First-principles data

Task: estimate the DFT-LDA result for an As-on-Si substitution (As_{Si}) (site 5 of 10) in SnSi₅ [No. 156] (1 in 30).
Answer: mean density of states in a window of roughly ±0.4 eV centred on EF 0.151 states/eV per atom

Task: estimate the r2SCAN+D3(BJ)-ATM result for a neutral Ti vacancy (15-fold site) in Ti3InO [Cmcm] (30-atom cell).
Answer: mean density of states in a window of roughly ±0.4 eV centred on EF 0.611 states/eV per atom

Task: estimate the HSE result for a neutral vacant Se site (Va_{Se}) (site 4 of 7) in ScY₄Se₇ [No. 8] (36-atom cell).
Answer: mean density of states in a window of roughly ±0.4 eV centred on EF 0.168 states/eV per atom

Task: estimate the GGA-PBEsol result for a neutral vacant Bi site (Va_{Bi}) in BiBa₅As₂ [No. 140] (32-atom cell) (remark: doubtful: it relaxed to a cell whose proportions differ from the given one's by over 8%).
Answer: mean density of states in a window of roughly ±0.4 eV centred on EF 0.711 states/eV per atom

Task: estimate the r2SCAN-L result for Y8Pt3PSe4 [R-3m].
Answer: mean density of states in a window of roughly ±0.4 eV centred on EF 0.652 states/eV per atom

Task: estimate the GGA-PBEsol result for an Ir-on-Pt substitution (Ir_{Pt}) (site 5 of 6) in Pd₄Pt₆Si₅ [No. 5] (1 in 12).
Answer: mean density of states in a window of roughly ±0.4 eV centred on EF 0.371 states/eV per atom

Q: What does GGA-PBEsol give for a Zn-on-Al substitution (Zn_{Al}) in AlAu [No. 140] (1 in 16)?
A: The mean density of states in a window of roughly ±0.4 eV centred on EF is 0.282 states/eV per atom.

Q: What does r2SCAN+SOC give for V5S4 [I4/m]?
A: The mean density of states in a window of roughly ±0.4 eV centred on EF is 0.594 states/eV per atom.

Task: estimate the r²SCAN result for Sr2Zn4SnSi3 [P-4m2].
Answer: mean density of states in a window of roughly ±0.4 eV centred on EF 0.159 states/eV per atom

Task: estimate the HSE result for IrTiSc [No. 157].
Answer: mean density of states in a window of roughly ±0.4 eV centred on EF 0.744 states/eV per atom

Task: estimate the r2SCAN+D3(BJ)-ATM result for Mo₂MgO₅ [No. 63] (remark: doubtful: the cell's symmetry or starting geometry may have kept it from a lower structure).
Answer: mean density of states in a window of roughly ±0.4 eV centred on EF 0.455 states/eV per atom

Task: estimate the GGA-PBEsol result for a neutral vacant Y site (Va_{Y}) in CuY₂Mg₃ [No. 166] (24-atom cell).
Answer: mean density of states in a window of roughly ±0.4 eV centred on EF 0.918 states/eV per atom

Q: What does SOGGA give for a neutral vacant W site (Va_{W}) (site 1 of 2) in Co₁₂W₂NbTa [No. 156] (48-atom cell)?
A: The mean density of states in a window of roughly ±0.4 eV centred on EF is 1.115 states/eV per atom, the spin polarization ratio near the Fermi energy is -16.74 %, the cell spin magnetic moment is 15.55 Bohr magnetons and the max. atomic spin moment ms is 1.067 Bohr magnetons.

Q: What does HSE give for neutral Ru on the Al site (Ru_{Al}) in AlRhRuSi [No. 216] (32-atom cell)?
A: The mean density of states in a window of roughly ±0.4 eV centred on EF is 0.291 states/eV per atom.

Task: estimate the SCAN+rVV10 result for RuLa₂Ca [No. 12].
Answer: mean density of states in a window of roughly ±0.4 eV centred on EF 0.786 states/eV per atom

Q: What does HSE give for a S-on-F substitution (S_{F}) (4-fold site) in NbNaRb₂OF₅ [No. 107] (1 in 20) (remark: doubtful: the average over energy may be far from the value at the Fermi level itself, and can even change the other way)?
A: The mean density of states in a window of roughly ±0.4 eV centred on EF is 0.256 states/eV per atom.

Task: estimate the HISS result for a neutral vacant N site (Va_{N}) in AgBa₆N [No. 148] (32-atom cell).
Answer: mean density of states in a window of roughly ±0.4 eV centred on EF 0.908 states/eV per atom

Q: What does GGA-PBEsol give for a vanadium-on-Zr substitution in NiTi₂ZrSi₄ [No. 6] (1 in 4) (remark: doubtful: the average over energy may be far from the value at the Fermi level itself, and can even change the other way)?
A: The mean density of states in a window of roughly ±0.4 eV centred on EF is 0.557 states/eV per atom.

Task: estimate the LAK result for AlPd₇Ag [No. 44].
Answer: mean density of states in a window of roughly ±0.4 eV centred on EF 0.779 states/eV per atom

Q: What does GGA-PBEsol give for a neutral vacant Ta site (Va_{Ta}) (next to 10 Ir and 2 Ta) in Ir₅Ta₃ [No. 65] (32-atom cell)?
A: The mean density of states in a window of roughly ±0.4 eV centred on EF is 0.657 states/eV per atom.

Q: What does r²SCAN give for PdCo₅Fe₆ [No. 164]?
A: The mean density of states in a window of roughly ±0.4 eV centred on EF is 0.583 states/eV per atom, the spin polarization ratio near the Fermi energy is -53.56 % and the max. atomic spin moment ms is 3.162 Bohr magnetons.

Q: What does HSE06+D3(BJ) give for a P-on-Se substitution (P_{Se}) (site 1 of 3) in W₂Nb₂S₅Se₃ [No. 6] (1 in 6)?
A: The mean density of states in a window of roughly ±0.4 eV centred on EF is 0.324 states/eV per atom.

Q: What does DFT-LDA give for Cu3ZnAl2 [Imma]?
A: The mean density of states in a window of roughly ±0.4 eV centred on EF is 0.189 states/eV per atom.

Q: What does optPBE-vdW give for a neutral Si self-interstitial (Siᵢ) in Ga₄Zn₃Sr₂Si [No. 115] (30-atom cell)?
A: The mean density of states in a window of roughly ±0.4 eV centred on EF is 0.299 states/eV per atom.